Computed values

Calculations on Zn on Si's site next to interstitial Cu in diamond cubic Si (Fd-3m) (charge 0, spin 1/2, about Cs symmetry, nucleus: Si with 4 Si at 2.35 to 2.36 Å, 3.81 Å from the atom with the most spin, mean of 2 alike) with PBEsol on HSE06 geometries yield a N↑ − N↓ in the atom's Voronoi cell of 0.014 electrons.